| Crystal | Space group | System | Theory | Remark | Result |
|---|---|---|---|---|---|
| CaPt2GaSi | P4/nmm | (100) surface, 8.3 Å film | r2SCAN meta-GGA | - | mean distance to the nearest neighbour 2.550 Å; distance between the film's outermost nuclei 6.494 Å; shortest distance between two atoms 2.347 Å |
| ScNbSi | P4/nmm | (100) surface, 3.8 Å film | optB86b-vdW | - | density of states within about 0.2 eV of the Fermi level 1.112 states/eV per atom |
| tetragonal Nb6NiCu | I4/mmm, tetragonal | neutral nickel monovacancy (V_Ni), 32-atom simulation cell | DFT (PBEsol) | - | density of states within about 0.4 eV of the Fermi level 0.972 states/eV per atom |
| monoclinic Sr2Pt2AlGa3Si2 | C2, monoclinic | - | DFT (PBEsol) | - | volume 19.5 Å³ per atom |
| rhombohedral CsTmS2 | R-3m, rhombohedral | (11-20) slab, 4.0 Å thick film | DFT (PBEsol) | - | mean distance to the nearest neighbour 2.794 Å; distance between the film's outermost nuclei 2.800 Å; shortest distance between two atoms 2.563 Å |
| orthorhombic TaRuSi | Pnma, orthorhombic | neutral tantalum monovacancy (V_Ta), 24-atom simulation cell | DFT (PBEsol) | - | density of states within about 0.4 eV of the Fermi level 0.638 states/eV per atom |
| rhombohedral WPd4 | R-3m, rhombohedral | - | r2SCAN meta-GGA | - | density of states within about 0.4 eV of the Fermi level 1.062 states/eV per atom |
| tetragonal Sc5SiS4 | I4/m, tetragonal | (110) slab, 17.5 Å thick film | HSE06 hybrid DFT | - | work function 2.53 eV |
| TaSi2C3 | I-4m2 | (100) surface, 6.3 Å film | r2SCAN meta-GGA | - | ionization potential 4.22 eV |
| Hf2AsP | R3m | neutral C interstitial, 52-atom cell | TM | - | density of states within about 0.4 eV of the Fermi level 0.216 states/eV per atom |
| orthorhombic Ti2MoAl3 | Cmmm, orthorhombic | (100) slab, 4.1 Å thick film | HSE12 | - | work function 4.41 eV |
| tetragonal Zr4WGe3 | I4/mcm, tetragonal | - | r2SCAN meta-GGA | - | density 8.626 g/cm³; mean distance to the nearest neighbour 2.732 Å; lattice constant a 10.54 Å; lattice constant c 5.313 Å; mean distance from W to its 6 nearest neighbours 2.666 Å |
| rhombohedral ZrSHCl | R3m, rhombohedral | neutral zirconium monovacancy (V_Zr), relative to the pure elements, supercell of 28 atoms | r2SCAN+D3(BJ) | - | formation energy 6.58 eV |
| Ta2WMo2S10 | Cm | sheet, 1 layer | HISS | - | work function 6.21 eV |
| tetragonal Ta5VSn2 | P-4m2, tetragonal | hafnium on the vanadium site (Hf_V), sublattice concentration 1/4 | r2SCAN meta-GGA | - | substitution energy -0.15 eV |
| monoclinic Zr3Ti2S10 | C2/m, monoclinic | 2D form, layer count 2 | rVV10 | - | mean electron effective mass 0.77 electron masses |
| monoclinic ScIn3Ga4O12 | C2/m, monoclinic | - | r2SCAN+D3(BJ) | doubtful: it includes the strain energy of another functional's geometry | energy of mixing from InGaO3 and ScGaO3 in the P63/mmc structure 7.915 meV/atom |
| cubic cadmium telluride | - | - | bond-order (force field) | - | highest zone-centre vibration of the computed cell 184.5 cm⁻¹ |
| tetragonal RuPt3 | P4/mmm, tetragonal | (110) slab, 9.7 Å thick film | r2SCAN meta-GGA | doubtful | density of states within about 0.2 eV of the Fermi level 1.205 states/eV per atom |
| L12 Fe3Ga | - | magnesium on the iron site (Mg_Fe), sublattice concentration 1/24 | r2SCAN meta-GGA | - | density of states within about 0.4 eV of the Fermi level 0.493 states/eV per atom; spin polarisation near the Fermi level -40.16 %; net spin moment of the cell 56.55 μB; largest spin moment on one atom 2.657 μB |
| monoclinic Bi2Ge2O7 | C2/m, monoclinic | (110) slab, 11.3 Å thick film | HSE12 | - | electron affinity 3.33 eV |
| monoclinic Ca6SeTe5 | C2/m, monoclinic | - | DFT (PBEsol) | - | volume 30.2 Å³ per atom |
| orthorhombic Y2PdGe | Amm2, orthorhombic | - | r2SCAN meta-GGA | - | density of states within about 0.2 eV of the Fermi level 0.431 states/eV per atom; mean Fermi velocity 3.799 10⁵ m/s |
| tetragonal Hf2Ni2Au | P4/mbm, tetragonal | - | PET-OMat-S (machine-learned potential) | - | formation energy -0.60 eV per atom |
| orthorhombic TiNbNi | Ima2, orthorhombic | (010) slab, 12.1 Å thick film | r2SCAN meta-GGA | - | work function 3.50 eV |
| orthorhombic In3NAsSb | Imm2, orthorhombic | aluminum on the indium site (Al_In) (site 1 of 3), sublattice concentration 1/15 | r2SCAN meta-GGA | - | lattice constant a 4.161 Å; lattice constant b 4.132 Å; lattice constant c 17.36 Å; mean distance from the doped site to its 2 nearest neighbours 1.949 Å; change in volume per atom -1.790 % |
| La3Ir | - | (100) film, about 11 Å thick, with Ce for the outermost La | DFT (PBEsol) | - | work function 3.07 eV |
| BaCu2O2 | I41/amd | Mn substituting for Cu, 1 in 12 | DFT (PBEsol) | - | substitution energy 0.32 eV |
| tetragonal Pt5CdSi | P4/mmm, tetragonal | - | r2SCAN meta-GGA | - | volume 15.9 Å³ per atom |
| tetragonal BaAg2BSe4 | I-42m, tetragonal | carbon on the boron site (C_B), sublattice concentration 1/4 | r2SCAN meta-GGA | - | substitution energy 2.46 eV |
| monoclinic NbPt3 | P21/m, monoclinic | tin on the platinum site (Sn_Pt) (site 3 of 4), sublattice concentration 1/24 | SOGGA | - | density of states within about 0.4 eV of the Fermi level 0.531 states/eV per atom |
| monoclinic Sr4BiBr5 | C2/m, monoclinic | - | HSE06 hybrid DFT | - | calculated widest gap near the Fermi level 1.900 eV; calculated gap between filled and empty levels 1.900 eV |